Calculated properties

When hexagonal intermetallic FeIr$_{2}$Ni (P-6m2) is calculated with PET-OMat-S (machine-learned potential), the lowest optical phonon at the zone centre (negative if imaginary) is 82.81 cm⁻¹.
When BiSbTe3 (Cc) is calculated with SevenNet-l3i5 (machine-learned potential), the lowest optical phonon at the zone centre (negative if imaginary) is 27.27 cm⁻¹.
We ran PET-OMAD-S (machine-learned potential) on monoclinic platinum sulfide (Pt$_{5}$S$_{4}$) (P2$_{1}$/c) and found that its lowest optical phonon at the zone centre (negative if imaginary) is 51.81 cm⁻¹.
When orthorhombic Ga$_{3}$AsSb$_{2}$ (Imm2) is calculated with r²SCAN, the lowest optical phonon at the zone centre (negative if imaginary) is 64.49 cm⁻¹.